Simulation summary

* ordered Mg₀.₇₅Cd₀.₂₅Te (space group P4̄3m), C at the Cd position (CCd), an ordered alloy: r²SCAN+rVV10 with HSE06 band edges (remark: spin-orbit coupling matters here, and is left out; a charge may not be stable; the host's gap may be too narrow) E(0/-) - E_VBM 2.24 eV, E_CBM - E(0/-) 0.52 eV, E(-/2-) - E_VBM 2.44 eV, E_CBM - E(-/2-) 0.31 eV
* iridium interstitial in amorphous LaAlO₃, mean over cells' lowest sites: DD-PBE0 on r²SCAN geometries (remark: not checked against measurements; a learned potential made the glass) E(3+/2+) - E_VBM 2.50 eV, E(2+/+) - E_VBM 3.07 eV, E(+/-) - E_VBM 3.91 eV
* diamond (C), As–C complex (As(C)–Cᵢ), in its lowest form at each charge: DD-r²SCAN E(0/-) - E_VBM 4.49 eV, pressure derivative of the (0/-1) level position above the valence-band maximum 2 meV/GPa, d(EC − ET)/dp, 0/-1 level 4 meV/GPa
* cubic Y2O3 (space group Ia-3), vanadium (V, which isn't a vacancy) on Y's site, in its lowest form at each charge: HSE06 (remark: not checked against measurements) E(0/-) - E_VBM 4.12 eV, pressure derivative of the (0/-1) level position above the valence-band maximum 46 meV/GPa, d(EC − ET)/dp, 0/-1 level -17 meV/GPa
* single Rh interstitial in densified amorphous SiO₂, mean over cells' lowest sites: PBEsol on r²SCAN geometries (remark: not checked against measurements; the glass is a bond-switching model; inside a band) E(3+/2+) - E_VBM -0.38 eV
* 3C-SiC, C self-interstitial (Cᵢ), net spin 1 μB at charge +1 and 2 μB at charge 0: r²SCAN (remark: the spin is unsure; this method missed its lab check) E(+/0) - E_VBM 1.31 eV, E_CBM - E(+/0) 0.41 eV
* monoclinic HfO2 (space group P21/c), Ba on Hf's site next to Ta on Hf's site, net spin 0 μB at charge -1 and 1 μB at charge -2: HSE06 E(-/2-) - E_VBM 5.00 eV, E_CBM - E(-/2-) 0.72 eV
* wurtzite GaN, Be–vacancy complex (BeGa–VGa), net spin 2 μB at charge 0 and 3 μB at charge -1: r²SCAN (remark: the same atoms are lower as another defect; may be a broken-symmetry spin state; the spin is unsure; this method missed its lab check) E(0/-) - E_VBM 0.43 eV, E_CBM - E(0/-) 1.94 eV
* ordered AlSb₀.₅As₀.₅ (space group P4̄m2), S at the As position (SAs), an ordered alloy: HSE06 + a hydrogenic model with r²SCAN's band mass (remark: spin-orbit coupling matters here, and is left out; this method missed its lab check) E(+/0) - E_VBM 1.32 eV, E_CBM - E(+/0) 0.02 eV
* P on Cl's site in free-standing monolayer BiOCl: HSE06 (remark: the same atoms are lower as another defect; one charge is never the lowest in HSE06 (negative U); such values missed their lab check) E(0/-) - E_VBM 2.26 eV, E_CBM - E(0/-) 1.51 eV, vacuum-aligned ε(0/-1) -5.92 eV
* monoclinic ZrO2 (space group P21/c), interstitial N, net spin 1 μB at charge +4 and 0 μB at charge +3, in a metastable form at charge +4: HSE06 (remark: one charge is never the lowest (negative U); the host itself traps this carrier about as well) E(4+/3+) - E_VBM 0.02 eV, E_CBM - E(4+/3+) 5.27 eV
* Zn4SeS3 (space group P-43m), Al on Zn's site, an ordered alloy: HSE06 + a hydrogenic model with r²SCAN's band mass (remark: the host's gap may be too narrow; this method missed its lab check) E(+/0) - E_VBM 3.00 eV, E_CBM - E(+/0) 0.03 eV
* an extra Ir atom in amorphous Ta3N5, mean over cells' lowest sites: DD-PBE0 on r²SCAN geometries (remark: not checked against measurements; a learned potential made the glass) E(3+/+) - E_VBM 1.25 eV
* wurtzite AlN (space group P6₃mc), Tc at the Al position (TcAl), net spin 2 μB at charge +2 and 1 μB at charge +1: HISS (remark: this method missed its lab check) E(2+/+) - E_VBM 2.13 eV, E_CBM - E(2+/+) 4.48 eV
* zinc-blende GaAs, Si–H complex (Si(Ga)–Hᵢ), in its lowest form at each charge: DD-r²SCAN (remark: the pair may not be bound) E(2+/0) - E_VBM 0.21 eV, pressure derivative of the (+2/0) level position above the valence-band maximum -41 meV/GPa, d(EC − ET)/dp, +2/0 level 154 meV/GPa
* sphalerite (ZnS), Pd at the Zn position (PdZn): DD-RSH-CAM (remark: less sure for a partly filled d or f shell) E(+/0) - E_VBM 0.73 eV, E_CBM - E(+/0) 3.36 eV, E(0/-) - E_VBM 2.08 eV, E_CBM - E(0/-) 2.01 eV, E(-/2-) - E_VBM 3.79 eV, E_CBM - E(-/2-) 0.30 eV
* Al₇BN₈ (space group Cm), Mn interstitial defect (Mnᵢ), an ordered alloy: r²SCAN with HSE06 band edges (remark: a lower state may be missing; less sure for a partly filled d or f shell; the host's gap may be too narrow) E(2+/+) - E_VBM 1.76 eV, E_CBM - E(2+/+) 3.32 eV, E(+/-) - E_VBM 3.45 eV, E_CBM - E(+/-) 1.63 eV
* ordered In₀.₂₅Al₀.₇₅P (space group P4̄3m), Au at the In position (AuIn), an ordered alloy: G0W0@r²SCAN + r²SCAN relaxation energies (remark: spin-orbit coupling matters here, and is left out; less sure for a partly filled d or f shell; the host's gap may be too narrow; not converged with the cell's size; not checked against measurements) E(-/2-) - E_VBM 1.52 eV
* wurtzite ZnO, Na–vacancy complex (NaZn–VO), net spin 0 μB at charge +1 and 1 μB at charge 0: DD-r²SCAN (remark: one charge is never the lowest (negative U)) E(+/0) - E_VBM 2.85 eV, E_CBM - E(+/0) 0.50 eV
* Si atom adsorbed on the surface of a freestanding 1T-HfS₂ monolayer: r²SCAN+rVV10 (remark: such values missed their lab check) E(2+/+) - E_VBM 0.98 eV, E_CBM - E(2+/+) 0.64 eV, vacuum-aligned ε(+2/+1) -5.72 eV, E(+/0) - E_VBM 1.34 eV, E_CBM - E(+/0) 0.29 eV, vacuum-aligned ε(+1/0) -5.37 eV
* C_Te–V_Te complex with the vacancy across the layer in free-standing monolayer 2H-MoTe₂: HSE06 (remark: the defect holds the carrier little better than the perfect sheet does; such values missed their lab check) E(-/2-) - E_VBM 1.76 eV, E_CBM - E(-/2-) -0.19 eV, vacuum-aligned ε(-1/-2) -3.46 eV
* orthorhombic Sb2Se3 (space group Pnma), Ge on Se's site, on the 4c site with 3 Sb neighbours at a mean 2.87 Å: HSE06 E(4+/2+) - E_VBM 0.54 eV, E_CBM - E(4+/2+) 0.90 eV, E(2+/0) - E_VBM 0.66 eV, E_CBM - E(2+/0) 0.78 eV, E(0/2-) - E_VBM 1.04 eV, E_CBM - E(0/2-) 0.40 eV
* zinc-blende ZnSe (space group F-43m), Pb on Zn's site: HSE06 (remark: spin-orbit coupling matters here, and is left out; the host's gap may be too narrow) E(2+/+) - E_VBM 0.47 eV, E_CBM - E(2+/+) 1.95 eV, E(+/0) - E_VBM 0.98 eV, E_CBM - E(+/0) 1.44 eV
* InSb-I, K interstitial defect (Kᵢ): r²SCAN+rVV10 with HSE06 band edges + a hydrogenic model with r²SCAN's band mass (remark: an unsure finite-size correction; a lower state may be missing; spin-orbit coupling matters here, and is left out; this method missed its lab check) E(+/0) - E_VBM 0.36 eV, E_CBM - E(+/0) 0.00 eV